Computed values

rhombohedral WSSe (space group #160), two-dimensional crystal, number of layers: 2 / PBE+D3(BJ) (remark: doubtful) / valence band maximum below the vacuum level 5.60 eV
trigonal LuF3 (space group #164), (11-20) surface plane, slab thickness = 7.7 Å / LDA (remark: doubtful: it includes the strain energy of another functional's geometry) / surface energy 0.59 J m⁻²
monoclinic ZrHfGe2O8 (space group #8) / GGA-PBEsol / volume per atom 12.9 A^3/atom
W3Mo4 (space group C2/m), (001) surface, 15.7 Å film / GGA-PBE / calculated Eg 0.00 eV
Li3Al2GaO6 (space group P31m), (10-10) surface, 4.6 Å film / r²SCAN / electron affinity (EA) 3.51 eV
AlNb2C MAX phase (space group #194), germanium substitutional on aluminum (Ge_Al), 1 out of 8 / LAK / DOS near EF (about ±0.4 eV) 0.344 states/eV per atom
tetragonal ordered Mg0.6Zn0.4O (space group #139), bismuth substitutional on magnesium (Bi_Mg) (site 1 of 2), 1 out of 15 / r²SCAN / cell length a 3.017 angstrom / lattice constant c 21.88 angstrom / average distance from the dopant site to its 6 nearest neighbors 2.314 angstrom / relative change in volume per atom 5.081 %
orthorhombic NbTaAsP (space group #44), (100) surface plane, slab thickness = 10.1 Å / GGA-PBEsol / nearest-neighbor distance averaged over all atoms 2.488 angstrom / z_max − z_min of the slab's atomic positions 8.723 angstrom / minimum atomic pair distance r_min 2.365 angstrom
rhombohedral Al5Ni2 (space group #166), (11-20) surface plane, slab thickness = 5.7 Å / EAM (force field) / surface energy 1.37 J m⁻²
Pb3ZrTi2O9 (space group Cm), neutral Pb vacancy (5-fold site), 30-atom cell / GGA-PBEsol / mean outward NN displacement Δr around the defect 0.139 angstrom / displacement d_max of the most displaced host atom 0.557 angstrom
monoclinic ZnHg2Te3 (space group #5), neutral missing mercury atom (v_Hg), -2% biaxial epitaxial strain on (100) (ordered-phase indexing), 24-atom simulation cell, elemental phases as reference / r2SCAN+D3(BJ) / formation energy 1.30 eV
monoclinic BiSbSeTe2 (space group #8), neutral missing antimony atom (v_Sb) (site 1 of 2), 30-atom supercell, elemental reference states / PET-OMat-S+D3(BJ) (machine-learned potential) / formation energy 1.65 eV